First-principles data

DFT-r2SCAN gives Rb2LiYbF6 in Fm-3m a mean Bader basin volume V_Bader of Rb of 23.2 Å^3, a mean Bader basin volume V_Bader of Li of 3.2 Å^3, a mean Bader basin volume V_Bader of Yb of 11.8 Å^3 and a mean Bader basin volume V_Bader of F of 15.1 Å^3.
DFT-r2SCAN predicts that Zr7O8N4 in P-1, #2 has a C11 of 310 GPa, a C12 of 135 GPa, a C13 of 145 GPa, a C22 of 294 GPa, a C23 of 129 GPa and a C33 of 279 GPa.